When hexagonal-diamond Ge (-1.5% strain applied along the [11-20] axis) is calculated with PET-OMAD-S (machine-learned potential), the energy relative to the unstrained cell is 1.910 meV/atom and the uniaxial stress, positive in tension is -1.782 GPa.

We ran MEAM (force field) on MnFeNi2 (space group #47) (-2.4% strain applied along the [001] axis) and found that its energy relative to the unstrained cell is 4.392 meV/atom and its uniaxial stress, positive in tension is -5.250 GPa.